First-principles data

rutile (TiO2), V_O defect, charge +1, spin 1/2, about Cs symmetry, nucleus: Ti with 6 O at 1.87 to 2.02 Å, 2.82 Å from the atom with the most spin by DD-PBE0 on HSE06 geometries (remark: hardly checked against measurements for such a metal; the defect's images may have set the spin's place; much of the isotropic part may be the PAW potential's error; its structure isn't quite that of the measured centre; the orbital term is left out, and may be large) → ⁴⁷Ti Fermi contact term a_iso 4.52 MHz